First-principles data

Calculations on NiIn2 (space group Fddd) with AM05 (remark: doubtful: it includes the strain energy of another functional's geometry) yield an energy of formation of -0.12 eV per atom.
Calculations on AgCuIn2Se4 (space group I-42m) with PBEsol yield a volume of 25.6 Å³ per atom.
With HSE06, we obtain for the tantalum molybdenum boride TaMoB (space group Cmcm) a density of states within about 0.2 eV of the Fermi level of 0.258 states/eV per atom.
With PBEsol, we obtain for Sn substituting for Al (SnAl) in Ti2AlC MAX phase (25% Sn) a density of states within about 0.4 eV of the Fermi level of 0.391 states/eV per atom.
Calculations on I substituting for Se (ISe) (site 2 of 3) in TaWSSe3 (space group P-3m1) (1 in 18) with r2SCAN yield a density of states within about 0.4 eV of the Fermi level of 0.312 states/eV per atom.
With r2SCAN, we obtain for Hf2SnSiO8 (space group Imm2) a density of 7.835 g/cm³, a mean distance to the nearest neighbour of 1.906 Å, a lattice constant a of 6.542 Å, a lattice constant b of 6.636 Å, a lattice constant c of 6.168 Å and a mean distance from Sn to its 6 nearest neighbours of 2.065 Å.
Calculations on a neutral Hf-on-Zr antisite in Hf2ZrAl (space group P4/mmm) (32-atom cell) with PBEsol yield a density of states within about 0.4 eV of the Fermi level of 0.778 states/eV per atom.
Calculations on a (11-20) film of RhCo3Pt (about 8 Å thick) with PBEsol yield a work function of 4.76 eV.
With PBEsol, we obtain for the (111) surface of WMo (space group Fd-3m) (3.6 Å film) a density of states within about 0.2 eV of the Fermi level of 2.035 states/eV per atom.
With PBEsol, we obtain for a (010) slab of strontium yttrium gold selenide SrYAuSe3 (space group P2_1/m) (4.1 Å film) a surface energy of 0.58 J/m².
Calculations on CsRb3Ag2PAs (space group Pm) with HSE06 yield a mean distance from Cs to its 15 nearest neighbours of 3.906 Å and a mean distance from Rb to its 15 nearest neighbours of 3.904 Å.
Calculations on the (110) surface of HfZrMoZn (space group F-43m) (9.3 Å film) with optB86b-vdW yield a density of states within about 0.2 eV of the Fermi level of 0.923 states/eV per atom.